r2SCAN run on cubic Ba2ZrHfO6 [#225] finished: calculated electronic band gap = 3.9 eV
revPBE run on rocksalt VC [#225] finished: calculated electronic band gap = 0.0 eV; vs experimental value: band gap = 0 eV (NaCl type, a metal, no gap)
GLLB-SC run on InGaSSe [P3m1], +1.5% biaxial strain in the (0001) plane finished: calculated electronic band gap = 1.1 eV
HSE06 run on tetragonal In4PAs3 [#115] finished: calculated electronic band gap = 0.4 eV
r2SCAN+D3(BJ) run on AgAl [P-6m2], +0.8% biaxial strain in the (0001) plane finished: calculated electronic band gap = 0.0 eV
PBEsol run on Y3Se4, freestanding sheet finished: calculated electronic band gap = 0.0 eV
MS2 run on Cu2Ga2S3Se [C2] finished: calculated electronic band gap = 0.8 eV; vs experimental value: CuGaS1.5Se0.5 (alloy, I-42d): optical gap = 2.14 eV (temperature not clearly stated, probably 77 K, absorption)
HSE06@PBE run on cubic Mg4SnSiO8 [#216] finished: calculated electronic band gap = 5.0 eV